{"compound": "BaPb7Si4O16", "space_group": "Pm", "method": "DFT (PBEsol)", "remark": "doubtful: the cell and its end members may not have kept one structure", "formation energy referenced to the Pnma phases of Ba2SiO4 and Pb2SiO4 [meV per atom]": -5.368}